crystal  symmetry  system  method  remark  lowest principal elastic dipole moment at charge 0 (positive sign: defect expands the lattice) [eV]  second-largest principal component of the elastic dipole tensor for charge state 0 (positive if the defect expands the lattice) [eV]  largest principal value of the elastic dipole tensor in charge state 0 (positive for lattice expansion) [eV]
IGZO  P2/m, no. 10  silver substitutional on gallium, no cation disorder, lowest-energy defect geometry at each charge  HSEsol  not checked against measurements  3.6  9.8  11.1